According to GGA-PBEsol, a neutral vacant fluorine site (Va_F) in HfVF6 (#225) (32 atoms per supercell, pure elements as reference) has an E_f of 6.33 eV. At the GGA-PBEsol level, substitutional indium on the palladium site (In_Pd) (site 1 of 5) in MgPd14Sb (#123) (on 1 of 28 sublattice sites) shows a density of states N(E) averaged over approximately E_F ± 0.4 eV of 1.034 states/eV per atom. According to HSE, Ti2MnRh2AuGa2 (P-4m2) has a computed E_gap of 0.00 eV. At the HSE03 level, a neutral Ba vacancy in Ba2Au4AgSi3 (P-4m2) (30-atom cell) shows a density of states N(E) averaged over approximately E_F ± 0.4 eV of 0.376 states/eV per atom. At the PBEsol+U level, substitutional strontium on the sodium site (Sr_Na) (site 3 of 3) in Na5NpO6 (#12) (on 1 of 15 sublattice sites) shows a computed occupied-unoccupied gap of 0.000 eV. According to GGA-PBEsol, substitutional chlorine on the fluorine site (Cl_F) in cubic ScF3 (on 1 of 24 sublattice sites) has a computed widest gap in the density of states around E_F of 4.817 eV and a computed occupied-unoccupied gap of 4.817 eV. According to r²SCAN, an atomically thin sheet of SnPS3 (#148) (2-layer-thick film) has a conduction band minimum below the vacuum level of 4.08 eV. At the GGA-PBEsol level, substitutional aluminum on the arsenic site (Al_As) (4-fold site) in YCuAs2 (#12) (on 1 of 16 sublattice sites) (remark: doubtful: the cells may differ in a second way, such as a distortion that only some of them made, so their differences needn't come from the stated change) shows a density of states N(E) averaged over approximately E_F ± 0.4 eV of 0.283 states/eV per atom. At the r2SCAN+SOC level, HfSb2 (P4/nmm) shows a density of states N(E) averaged over approximately E_F ± 0.4 eV of 0.316 states/eV per atom. According to DFT-LDA, Sc5PS4 (Immm) has a density of states N(E) averaged over approximately E_F ± 0.4 eV of 0.492 states/eV per atom. According to r²SCAN, a (100)-oriented film of V2WSi2 (ca. 10 Å thick, in the ordered crystal's own setting, outermost V sites occupied by Nb) has a density of states N(E) averaged over approximately E_F ± 0.2 eV of 0.635 states/eV per atom. At the HSE level, the (11-20) face of Mn3Co3Si2 (#160) (7.9 Å slab) shows a computed E_gap of 0.00 eV.